Relaxed structures from a DFT study of Ag at the coincidence interface of Mo(110) with O-terminated α-quartz SiO2(0001)

They can include metastable forms and reference structures, such as a clean host or a free molecule. Learned potentials proposed many of the starting structures, and made any amorphous part.

A slab (AgMo101O72Si30, net moment 3.5 μB), relaxed in r2SCAN with the first 35 atoms held:
204
Lattice="-5.4572 7.7176 0 -11.8239 -5.1451 0 0 0 35.64" pbc="T T F"
Si -12.531 -2.792 15.338
Si -7.523 -2.19 15.453
Si -14.877 1.474 15.468
Si -10.098 1.715 15.466
Si -5.642 1.717 15.479
Si -8.305 5.784 15.452
O -11.284 -2.181 16.149
O -13.486 1.748 16.289
O -7.02 1.66 16.337
O -9.639 5.588 16.342
O -8.462 -3.113 16.423
O -1.855 1.932 16.425
O -6.837 -1.115 16.478
O -10.925 0.724 16.47
O -9.459 2.805 16.505
O -16.039 1.476 16.639
O -4.506 1.902 16.625
O -7.241 6.363 16.605
Mo -7.851 2.904 17.947
Mo -13.236 3.101 17.922
Mo -7.103 0.399 17.982
Mo -1.542 0.508 18.017
Mo -12.432 0.595 17.952
Mo -11.426 -2.147 18.101
Mo -5.852 -2.061 18.081
Mo -5.995 5.548 18.121
Mo -8.857 -2.112 18.238
Mo -9.684 0.322 18.194
Mo -16.141 3.01 18.227
Mo -5.123 3.145 18.238
Mo -2.332 3.076 18.17
Mo -10.656 3.222 18.189
Mo -8.697 5.745 18.187
Mo -15.092 0.411 18.263
Mo -4.177 0.569 18.258
O -3.885 0.284 6.49
O -6.859 4.26 6.543
O -13.827 -0.553 6.609
O -9.394 -0.781 6.69
O -11.233 -4.003 6.813
O -12.021 2.92 6.925
O -3.336 3.763 7.006
O -8.004 1.275 7.315
O -9.922 -3.286 7.416
O -9.958 5.659 7.541
O -5.911 -2.205 7.771
Si -3.975 -0.5 7.882
Si -8.972 0.089 7.99
O -8.261 2.532 7.991
Si -6.904 3.515 7.964
Si -13.983 -1.16 8.094
Si -11.826 3.932 8.134
Si -10.668 -4.452 8.261
O -5.565 2.69 8.344
O -15.461 1.845 8.548
O -2.563 -0.825 8.64
O -13.084 -2.359 8.651
O -10.206 0.739 8.815
O -4.87 0.251 9.015
O -13.186 4.335 8.97
O -8.112 -0.749 9.072
O -10.797 3.3 9.225
O -7.202 4.45 9.262
O -14.232 -0.261 9.404
O -11.473 -4.1 9.623
Si -5.306 1.69 9.577
Si -7.911 5.78 9.808
Si -7.826 -2.079 9.921
Si -15.125 0.991 9.876
Si -10.45 1.889 9.912
Si -12.439 -2.867 10.035
O -9.355 5.405 10.409
O -6.639 1.543 10.457
O -4.189 2.334 10.562
O -4.631 5.591 10.605
O -6.485 -1.938 10.798
O -11.575 -1.733 10.807
O -11.696 1.451 10.849
O -14.292 1.871 10.944
O -9.183 2.038 10.903
O -9.025 -2.298 10.971
O -1.72 1.794 11.104
O -7.072 6.388 11.054
Si -5.056 -2.098 11.48
Si -7.754 1.778 11.565
Si -3.104 2.328 11.738
Si -5.654 6.101 11.74
Si -10.324 -1.903 11.811
Si -12.939 1.744 11.807
O -4.792 -0.742 12.314
O -16.898 2.283 12.415
O -2.979 3.819 12.37
O -7.731 0.447 12.496
O -7.443 3.039 12.533
O -10.475 4.388 12.546
O -12.764 3.137 12.632
O -10.129 -0.535 12.664
O -10.542 -3.061 12.903
O -13.063 0.55 12.896
O -3.479 1.389 12.995
O -5.822 5.044 12.951
Si -13.954 -0.615 13.542
Si -8.801 -0.184 13.512
Si -4.159 0.045 13.539
Si -11.521 3.65 13.52
Si -10.945 -4.451 13.559
Si -6.674 3.886 13.647
O -8.306 -1.534 14.227
O -13.037 -1.718 14.264
O -3.034 -0.808 14.324
O -10.913 2.356 14.258
O -15.162 2.643 14.403
O -5.639 2.991 14.503
O -12.146 -4.182 14.612
O -5.335 0.403 14.608
O -14.885 0.048 14.709
O -8.981 0.843 14.735
O -7.734 4.464 14.744
O -11.862 4.626 14.754
Mo -11.514 1.796 20.226
Mo -8.725 1.765 20.245
Mo -12.398 -3.367 20.34
Mo -9.655 -3.39 20.313
Mo -13.249 -0.811 20.319
Mo -10.595 -0.781 20.33
Mo -7.818 -0.83 20.333
Mo -5.132 -0.786 20.291
Mo -14.177 1.759 20.282
Mo -6.05 1.795 20.289
Mo -3.265 1.769 20.311
Mo -9.641 4.336 20.302
Mo -12.406 4.378 20.337
Mo -6.947 4.356 20.296
Mo -4.183 4.353 20.349
Mo -5.144 6.934 20.295
Mo -2.355 -0.796 20.371
Mo -8.759 -2.071 22.546
Mo -6.01 -2.094 22.536
Mo -15.112 0.493 22.544
Mo -12.376 0.493 22.546
Mo -9.67 0.498 22.514
Mo -6.934 0.483 22.538
Mo -5.112 3.048 22.549
Mo -13.285 3.06 22.535
Mo -10.553 3.054 22.523
Mo -7.841 3.056 22.534
Mo -8.757 5.637 22.541
Mo -11.469 -2.101 22.57
Mo -4.207 0.489 22.555
Mo -1.474 0.487 22.558
Mo -16.015 3.052 22.554
Mo -2.376 3.069 22.562
Mo -6.016 5.62 22.564
Mo -12.382 -3.369 24.784
Mo -9.649 -3.38 24.785
Mo -13.295 -0.801 24.772
Mo -10.561 -0.799 24.785
Mo -7.84 -0.796 24.759
Mo -5.106 -0.797 24.772
Mo -2.38 -0.795 24.789
Mo -14.205 1.773 24.78
Mo -11.472 1.768 24.761
Mo -8.749 1.773 24.762
Mo -6.023 1.779 24.764
Mo -3.291 1.774 24.785
Mo -12.383 4.343 24.753
Mo -9.655 4.347 24.766
Mo -4.194 4.343 24.79
Mo -6.933 4.354 24.762
Mo -5.105 6.923 24.78
Mo -11.476 -2.075 27.009
Mo -8.733 -2.099 27.017
Mo -6.015 -2.08 27.003
Mo -15.112 0.486 26.985
Mo -12.391 0.494 27.014
Mo -9.666 0.477 27.021
Mo -6.932 0.486 27.008
Mo -4.213 0.501 27.02
Mo -1.469 0.479 27.013
Mo -2.363 3.049 27.046
Mo -16.036 3.072 27.042
Mo -13.279 3.051 26.999
Mo -10.565 3.069 27.007
Mo -7.839 3.052 27.009
Mo -5.123 3.071 26.997
Mo -8.737 5.642 27.025
Mo -6.011 5.628 27.018
Mo -9.536 -3.373 29.117
Mo -10.587 -0.828 29.124
Mo -7.826 -0.783 29.125
Mo -5.123 -0.815 29.128
Mo -2.36 -0.763 29.123
Mo -13.356 -0.684 29.12
Mo -11.466 1.792 29.131
Mo -8.759 1.75 29.134
Mo -6.043 1.774 29.147
Mo -3.411 1.784 29.121
Mo -12.359 4.346 29.148
Mo -6.934 4.328 29.135
Mo -9.645 4.372 29.132
Mo -5.045 6.808 29.119
Mo -14.182 1.787 29.154
Mo -4.217 4.337 29.156
Ag -12.384 -3.369 29.488
